First-principles data

Pt2Ni2AgRu3 [P1] was studied in PET-OMat-S (machine-learned potential), where its volume equals 14.0 Å3/atom. Within r²SCAN+D3(BJ), In₄Hf₃PbTe₄ [Pm] is found to have an electronic density of states near the Fermi level (within about 0.4 eV) of 0.451 states/eV per atom.